Simulation summary

Compound  Symmetry  System  Method  Remark  Result
bare Cu(111)  -  HfI4 adsorbed on a full inhibitor layer of 3-hexyne (bound by hexyne → C6H9* + ½ H2; 2.7 per nm²), 1.48 nm² cell  transition-state theory on optB88-vdW//r²SCAN+rVV10  not checked against measurements; the inhibitors move aside, over an unknown barrier; with estimated vibrations  activation energy of non-dissociative desorption at 250 °C (Arrhenius) 1.23 eV; log10 of the molecular desorption rate constant in s⁻¹ at 150 °C 3.5; log10 of the molecular desorption rate constant in s⁻¹ at 250 °C 6.3; log10 of the molecular desorption rate constant in s⁻¹ at 350 °C 8.2
NH<sub>2</sub>NH* → NHNH* + H* on Rh(111) precovered with 11.9 F/nm²  -  lateral cell area: 1.01 nm²  r²SCAN+rVV10//rev-vdW-DF2  the same calculation in rev-vdW-DF2 missed its lab check on clean surfaces' barriers; the barrier may be too high, as the path starts above the reactants' lowest state; the slab's lower magnetic state isn't used  activation energy (E<sub>a</sub>) relative to the adsorbed reactant state 2.79 eV; E<sub>a</sub>,rev (from separately adsorbed products) 1.50 eV; difference in gas-referenced transition-state energy between the covered and clean surfaces (covered − clean) 0.95 eV
H<sub>2</sub>* + Br* → HBr* + H* on the mixed nitrogen–titanium-terminated (100) surface of TiN  -  -  r²SCAN+rVV10//rev-vdW-DF2  the same calculation in rev-vdW-DF2 missed its lab check; freeing the products takes more than this barrier; a reactant or product has no intact minimum  activation barrier with respect to the separately adsorbed reactants 1.98 eV
4H-SiC  No. 186  pair made of interstitial F and a C self-interstitial, 4H polytype, charge -2, spin 1/2, about Cs symmetry, nucleus: Si with 5 C at 1.86 to 1.95 Å, 1.87 Å from the atom with the most spin  DFT-HSE06  -  atomic spin population (Voronoi partitioning) 0.001 electrons; spin-up minus spin-down s occupation in the atom's PAW sphere -0.002 electrons; integrated p spin density inside the atomic PAW sphere -0.005 electrons; integrated d spin density inside the atomic PAW sphere 0.007 electrons
beta-Ga<sub>2</sub>O<sub>3</sub>  -  Mg incorporated on the Ga sublattice, at the Ga site with 6 O neighbors (average distance 2.00 Å), spin moment 1 μB in the 0 charge state and 0 μB in the -1 charge state  DD-r²SCAN  this level is far from its measurements  ΔQ (0/-1) 2.79 amu^½ Å; ΔR<sub>max</sub> between charge states 0 and -1 0.22 angstrom
c-BN  -  interstitial O  DFT-HSE06  a lower state may be missing; this method missed its lab check  most positive stable charge state 1 e
Ta(NH)Cl<sub>3</sub>* → TaCl<sub>3</sub>* + NH* on the N-terminated ε-TaN(10-11) surface  -  -  rev-vdW-DF2  this method missed its lab check; the saddle has no imaginary mode on a rigid slab; the barrier may be too low, as DFT didn't follow the whole path  activation energy (E<sub>a</sub>) relative to the adsorbed reactant state 0.63 eV
amorphous InGaZnO<sub>4</sub> with a low mass density of 5.24 g cm⁻³  -  Ga atom (bonded to 4 O; 3.15 Å from the defect) at interstitial H (charge +1; as a hydroxyl; nearest metals Ga at 2.4 Å, Ga at 2.5 Å, Zn at 2.9 Å, Zn at 3.1 Å and Ga at 3.2 Å)  LAK on r²SCAN geometries  such values missed their lab check; a learned potential made the glass  C_Q (e²qQ/h) of ⁷¹Ga 9.6 MHz
oxygen interstitial close to the amorphous Al<sub>2</sub>O<sub>3</sub>/amorphous InGaZnO<sub>4</sub> interface  -  2.3 Å into the amorphous Al2O3 from interface 1, bonded to 1 Al + 1 In + 1 O at charge +1, bonded to 2 Al + 1 In at charge -2  DFT-HSE06  one site in one model; a metastable level; includes a wider rearrangement of the stack; the defect moves or rebonds away from this site; not converged with the cell's size; this method missed its lab check  E(-1/-2) − E<sub>V</sub>, with E<sub>V</sub> of amorphous InGaZnO<sub>4</sub> 1.41 eV; conduction band minimum of amorphous InGaZnO<sub>4</sub> minus the (-1/-2) charge transition level 1.21 eV; E(-1/-2) − E<sub>V</sub>, with E<sub>V</sub> of amorphous Al<sub>2</sub>O<sub>3</sub> 1.10 eV; conduction band minimum of amorphous Al<sub>2</sub>O<sub>3</sub> minus the (-1/-2) charge transition level 4.34 eV
interstitial O in a non-crystalline In-Ga-Zn mixed oxide (In:Ga:Zn = 1:2:1 by moles of metal)  -  at a site where it rests at charge 0 as a peroxide ion, with O bonded to Zn at 2.08 Å, Ga at 2.17 Å, In at 2.22 Å, and O bonded to Ga at 2.12 Å, In at 2.18 Å  HSE06 (relaxed in HSE06)  a learned potential made the glass; not checked against measurements, and a related check on crystals missed; one site in one model  E(0/2−) - E<sub>VBM</sub> 1.31 eV
Si(001)-(2×1) surface terminated with hydrogen except at the reaction site  -  band of the antisymmetric deformation of CH3 bonded to Ge (2 modes per cell) at the reacting site after the step SiH3CH3(g) → SiH3* + CH3* (at neighbouring atoms of two dimers in one row (bare Ge and bare Ge)), A<sub>cell</sub> = 2.4 nm²  DFT-PBEsol  the product may have lower forms  harmonic vibrational frequency (intensity-weighted average) 1378 1/cm
the aqueous cleavage of the In-N bond of In(OH)F(H2O)-NHIn(OH)2(H2O) (a cluster model of InN) by HF with H3O⁺  -  3 further explicit waters, etchant at 1 mol/L, its parts already together, a path on which the metal first binds the new group  ωB97M-V/C-PCM//B3LYP-D4  this method missed its lab check; the change with temperature is unreliable; the metal has fewer neighbors than in many solids, so may react far more easily than its film; the metal may hold too few waters; ωB97M-V's barriers on metals are below measured ones; forms with a further bridge, which can be much lower, were left out  log10 of the Eyring rate constant per bond (s⁻¹) at 80 °C and 1 M preassociated etchant 0.0
F-43m SiGe host with indium incorporated at 1.56% of the germanium lattice positions (3.7×10²⁰ cm⁻³)  -  ordered alloy phase, periodic dopants in the neutral charge state, undoped r2SCAN lattice vectors, spin-orbit effects omitted  LAK on r²SCAN geometries  not checked against measurements  doping-induced shift of the lowest sublevel of the split valence band edge -0.462 eV; spectral weight of the lowest sublevel of the split valence band edge 12 %; doping shift ΔE<sub>v</sub> of the second-lowest-energy component of the split VB edge 0.116 eV; SW of the 2nd-lowest VBM sublevel 87 %
T-phase (P42/nmc) Hf<sub>0.5</sub>Zr<sub>0.5</sub>O<sub>2</sub> (101) film with 8 layers of metal ions and vacuum on both sides  -  clean slab, Hf and Zr on alternating planes, indexed to a 3.6 × 3.6 × 5.2 Å bulk cell  PBEsol on r²SCAN+rVV10 geometries  not checked against measurements  γ<sub>surf</sub> (mean of both faces) 1.22 J m-2; total energy relative to the bulk m-phase (P21/c) 320.6 meV per cation; parent-crystal ΔE vs. bulk monoclinic (P21/c) 106.6 meV per cation; magnitude of the vacuum-level offset between the two faces 0.02 eV
OH-terminated amorphous TiO<sub>2</sub> (4.1 OH nm⁻²)  -  MoO2Cl2 adsorbed on a full inhibitor layer of butanethiol (bound by BuSH + OH* → C4H9S* + H2O; 2.7 per nm²), slab cell with a surface area of 1.46 nm²  ωB97M-V//r²SCAN+rVV10  not checked against measurements; one patch of a glass that a learned potential made  E<sub>ads</sub> of the molecule (negative = bound) -1.37 eV
amorphous SiO<sub>2</sub> with a surface OH density of 4.1 nm⁻²  -  Sn atom (in C4H12N2Sn; bonded to 2 N, and to 2 O of the surface) of the adsorbed product of the step O-H* + O-Sn(NMe2)3* → (O)2Sn(NMe2)2* + HNMe2 (earlier: Sn(NMe2)4 binds at O-H and loses NMe2 as HNMe2), coverage 0.69 × 10¹⁴ cm⁻²  r²SCAN+rVV10  one small patch, and a learned potential made the glass; the surface is metastable, as it has a lower form; the product may have lower forms  minimum Sn–N bond length 2.02 angstrom; longest Sn-N bond distance 2.05 angstrom; distance from Sn to the nearest surface O atom 1.96 angstrom; maximum Sn–O bond distance to the substrate 2.01 angstrom; height relative to the topmost heavy atom of the surface before adsorption 0.8 angstrom